DFT results

| Formula | System | Theory | Remark | Result |
|---|---|---|---|---|
| a bilayer of GaSe-type In2SSe (Se-In-In-S from the bottom) on InSe midway between AbbA BccB and AbbA CaaC stacking | sites lettered from the bottom, anions in capitals, strained to a common lattice | r²SCAN+rVV10 | not checked against measurements | sliding energy measured from the AbbA BccB registry 17.53 meV per unit cell; vertical distance between the nearest atomic planes of adjacent layers 3.272 angstrom; electrostatic potential offset between vacuum plateaus (top minus bottom) -174.8 mV |
| parallel bilayer of InSe in AbbA AbbA stacking | +2% in-plane biaxial strain, sites labeled bottom to top, uppercase for anions and lowercase for cations | rev-vdW-DF2 | not checked against measurements; sensitive to the choice of valence shells | sliding energy measured from the AbbA BccB registry 99.86 meV per unit cell; vertical distance between the nearest atomic planes of adjacent layers 3.786 angstrom |
| parallel-stacked bilayer GaS halfway between the AbbA BccB and AbbA CaaC stackings | stacking order: bottom → top, anions: uppercase | LDA | not checked against measurements | sliding energy measured from the AbbA BccB registry 13.30 meV per unit cell; vertical distance between the nearest atomic planes of adjacent layers 3.144 angstrom |
| parallel bilayer of GaSe-type AlTe on InSe in AbbA CaaC stacking | site letters run upward, cations lowercase and anions uppercase, layers constrained to equal in-plane lattice constants | optB86b-vdW | not checked against measurements; sensitive to the choice of valence shells | sliding energy measured from the AbbA BccB registry 1.13 meV per unit cell; vertical distance between the nearest atomic planes of adjacent layers 3.226 angstrom |